First-principles data

At the HSE06 level, the (11-20) face of NbAu2Ag (R3m) (7.3 Å film) shows a workfunction of 4.39 eV.
At the WC level, a (100)-oriented film of LaAu2ZnAl (about 8 Å thick) shows a workfunction of 3.40 eV.
According to r2SCAN+SOC, the (100) face of Pt2Pd4In (C2/m) (8.6 Å film) has a workfunction of 4.82 eV.
According to TM, a (11-20)-oriented film of PdTe (palladium monotelluride) (about 10 Å thick, with Ni for the outermost Pd) has a workfunction of 4.60 eV.
According to r2SCAN+rVV10, the (100) face of CaZn3Ga (I4mm) (4.2 Å film) has a workfunction of 3.61 eV.
At the HSE06 level, the (100) surface of Ir2CuO6 (P42/mnm) (4.5 Å film) shows a workfunction of 6.73 eV.
According to r2SCAN, the (010) face of Ti4CuSi4 (C2/m) (7.2 Å film) has a workfunction of 4.23 eV.
At the r2SCAN+SOC level, the (100) face of TaRuCu2 (I4/mmm) (9.1 Å film) shows a workfunction of 4.52 eV.